{"formula": "Hf2BSe", "sg": "R3m, No. 160", "xc": "optB88-vdW", "atomic volume [A^3/atom]": 17.0}
{"formula": "Ca2MgN2", "sg": "C2/m, No. 12", "xc": "r2SCAN meta-GGA", "atomic volume [A^3/atom]": 17.4}
{"formula": "Ni2CuAuSn8", "sg": "I4/mmm", "xc": "HISS", "atomic volume [A^3/atom]": 21.6}
{"formula": "SrAuCuSi2", "sg": "F222", "xc": "MACE-MPA-0 (machine-learned potential)", "atomic volume [A^3/atom]": 19.0}
{"formula": "NaAcPH", "sg": "P4/nmm", "xc": "GGA-PBEsol", "atomic volume [A^3/atom]": 20.1}
{"formula": "Ta3Pd2", "sg": "I4/mmm, No. 139", "case": "+2% equibiaxial strain in (001)", "xc": "r2SCAN+SOC", "atomic volume [A^3/atom]": 17.0}
{"formula": "In5Al2Sb7", "sg": "I-4m2", "xc": "r2SCAN meta-GGA", "atomic volume [A^3/atom]": 33.4}
{"formula": "Na2PbGeS4", "sg": "I-42m, No. 121", "xc": "PBE0", "atomic volume [A^3/atom]": 24.3}